RPBE on rescaled rev-vdW-DF2 geometries predicts that out-diffusion of O toward the Mo/Si-terminated t-MoSi<sub>2</sub>(110) surface (1.9 O atoms/nm², from its most stable site up to 2.15 Å deep to that on the surface) (remark: not checked against measurements; a host atom moved far off its site) has an overall barrier (without zero-point energy) of 0.00 eV.
r²SCAN+rVV10 on rescaled rev-vdW-DF2 geometries gives outward transport of nitrogen atoms at the ScSi (010) facet terminated by scandium (axes c < a < b, the most weakly bound atom of an adsorbed layer of 10.3 N atoms/nm² (6 per cell), with the others left on the surface, from its most stable site 2.15 to 4.3 Å deep to that up to 2.15 Å deep) (remark: not checked against measurements; a host atom moved far off its site) an overall barrier (without zero-point energy) of 1.31 eV.
BEEF-vdW on rescaled rev-vdW-DF2 geometries gives silicon ingress at the (111) face of iridium (1.7 Si atoms/nm², from its most stable site on the surface to that 2.15 to 4.3 Å deep) (remark: not checked against measurements; the saddle leads to a state with a displaced host atom) an overall barrier (without zero-point energy) of 4.26 eV.
r²SCAN+rVV10 gives the ligand transfer F* + GeCl4 → Cl* + GeFCl3, which hands Cl to the added Al atom (originally bonded to 5 F) on α-AlF3(01-12) with one added AlF3 unit (1.92 nm² cell) (remark: this method missed its lab check on barriers; a higher saddle may lie on the way; a lower path may exist; the barrier may be largely the molecule's release from another site; the product has a lower form) an overall barrier (largest rise from any state to a later one, desorption included) of 1.53 eV.
ωB97M-V//r²SCAN+rVV10 gives the reaction O-H* + O-HfCl3* → (O)2HfCl2* + HCl (later ligand exchange; following O-H* + HfCl4 → O-HfCl3* + HCl; the grafted Hf is bonded to one O and two OH of the surface) on α-Al<sub>2</sub>O<sub>3</sub>(0001), hydroxylated, 15.3 bridging OH groups/nm² (1.37 nm² cell) (remark: r2SCAN+rVV10 missed its lab check on barriers; a lower path may exist; the path ends above the lowest product, and the step's own rise may be far lower) an overall barrier (largest rise from any state to a later one, desorption included) of 2.20 eV.
ωB97M-V//r²SCAN+rVV10 predicts that the ligand transfer Cl* + Sn(acac)2 → acac* + SnCl(acac), which hands acac to a top Zn atom (originally bonded to 4 Cl) on ZnCl<sub>2</sub>(100) (δ polymorph) (1.82 nm² cell) (remark: r2SCAN+rVV10 missed its lab check on barriers; a lower path may exist; includes a rearrangement after desorption; no saddle was found) has an overall barrier (largest rise from any state to a later one, desorption included) of 1.10 eV.
r²SCAN+rVV10 on rescaled rev-vdW-DF2 geometries gives B ingress at the Al-terminated (110) face of Al<sub>3</sub>Ti (1.4 B atoms/nm², from its most stable site up to 2.15 Å deep to that 2.15 to 5 Å deep) (remark: not checked against measurements) an overall barrier (without zero-point energy) of 1.52 eV.
rev-vdW-DF2//r²SCAN+rVV10 gives the etch step *OH + *OH → *O + H2O(g) (H2O forming from OH and a neighbouring OH; once the site has reacted with 2 HCl) on bare bixbyite Y2O3(111) (1.94 nm² cell) (remark: not checked against measurements; a better way to the gas may need less; the initial surface may have a lower form; the saddle may be that of another motion) an overall barrier (largest rise from any state to a later one, desorption included) of 3.26 eV.
HSE06-D3(BJ)//r²SCAN+rVV10 with a ωB97M-V cluster correction gives the reaction H* + H* → H2(g) (recombinative desorption) at neighbouring atoms of two dimers in one row (Ge-H and Ge-H) on strained Ge(001)-2x1:H (−1.5% in-plane, negative for compression) (2.48 nm² cell) (remark: r2SCAN+rVV10 missed its lab check on barriers) an overall barrier (largest rise from any state to a later one, desorption included) of 1.79 eV.
BEEF-vdW on rescaled rev-vdW-DF2 geometries gives diffusion of subsurface B toward the Al/Rh-terminated RhAl(110) surface (1.3 B atoms/nm², from its most stable site 2.15 to 4.3 Å deep to that up to 2.15 Å deep) (remark: not checked against measurements) an overall barrier (without zero-point energy) of 0.55 eV.
rev-vdW-DF2//r²SCAN+rVV10 gives the etch step (*O)3SiF + HF(g) + H2O(g) → (*O)2SiF2 + *OH + H2O(g) (HF breaking the Si-O back bond, with H2O as the proton's relay; biaxially strained by -4%) on α-cristobalite SiO<sub>2</sub>(101) at a single-silanol coverage of 4.9 groups/nm² (1.50 nm² cell) (remark: r2SCAN+rVV10 missed its lab check on barriers; a better way to the gas may need less) an overall barrier (largest rise from any state to a later one, desorption included) of 1.45 eV.
ωB97M-V//r²SCAN+rVV10 predicts that the ligand transfer F* + Al(C2H5)3 → C2H5* + AlF(C2H5)2, which hands C2H5 to a top Ga atom (originally bonded to 5 F) on GaF<sub>3</sub>(01-12) surface at its five-coordinated site (2.01 nm² cell) (remark: r2SCAN+rVV10 missed its lab check on barriers; a lower path may exist; a more strongly bound state lies off this path) has an overall barrier (largest rise from any state to a later one, desorption included) of 2.14 eV.
ωB97M-V//r²SCAN+rVV10 gives the reaction O-Hf(NMe2)3* + H2O → O-Hf(NMe2)2(OH)* + HNMe2 (co-reactant's ligand exchange; following O-H* + Hf(NMe2)4 → O-Hf(NMe2)3* + HNMe2; the grafted Hf is bonded to two O and one OH of the surface) on hydroxylated m-ZrO<sub>2</sub>(001) (7.5 bridging OH nm⁻²) (1.07 nm² cell) (remark: r2SCAN+rVV10 missed its lab check on barriers; the path ends above the lowest product, and the step's own rise may be far lower) an overall barrier (largest rise from any state to a later one, desorption included) of 1.11 eV.
r²SCAN+rVV10 predicts that the etch step *Ni + *Br → NiBr(g) (the Ni is an adatom, and takes Br from the terrace) on NiAl(110) with 1.1 Br per nm² on its terrace (0.92 nm² cell) (remark: not checked against measurements; another form of the site takes a further ligand with no barrier; the open-shell product is less sure) has an overall barrier (largest rise from any state to a later one, desorption included) of 3.54 eV.
rev-vdW-DF2//r²SCAN+rVV10 gives the ligand transfer F* + SiCl2(CH3)2 → Cl* + SiFCl(CH3)2, which hands Cl to a top Ga atom (originally bonded to 3 F and 2 O) on fluorinated β-Ga<sub>2</sub>O<sub>3</sub>(010) with 11.6 F/nm² (1.37 nm² cell) (remark: r2SCAN+rVV10 missed its lab check on barriers; a more strongly bound state lies off this path; the ligand ends on another atom; the surface is metastable, as it has a lower form) an overall barrier (largest rise from any state to a later one, desorption included) of 0.22 eV.
RPBE//r²SCAN+rVV10 gives the ligand transfer F* + In(CH3)3 → CH3* + InF(CH3)2, which hands CH3 to a top Hf atom (originally bonded to 6 F) on amorphous HfF4 (1.39 nm² cell) (remark: r2SCAN+rVV10 missed its lab check on barriers; no saddle was found; one site of one small amorphous model; the barrier from the intact adsorbed state is unknown) an overall barrier (largest rise from any state to a later one, desorption included) of 1.11 eV.